Computed values

- Al on the Si site at the (101) twin boundary in MnP-type NiSi, 0.99 solute atoms per nm²: DFT (PBEsol) (remark: not checked against measurements; a lower structure may exist) most-stable-site segregation energy, bulk NiSi same-site reference, negative when bound -0.14 eV